Computed values

Calculations on the recoil ejection of Si from the surface of Si(111), with one H on each top Si atom, then modified (added HCl: 2.6 per nm²) (kick along the outward normal to the Si atom and not to its ligands, which has 1 Si-Si and 3 Si-Cl bonds to the surface or its ligands and lies 0.82 Å below the highest atom, 1.15 nm² cell at 0 K, one trajectory after a recoil of 4.707 eV, the departing fragment being the kicked atoms with any ligands that hung on them, less any that have broken away) with r²SCAN molecular dynamics yield a highest inward force on the departing fragment of 1.44 eV/Å and an elevation gain of the outgoing fragment where the pull-back force peaks of 0.09 Å.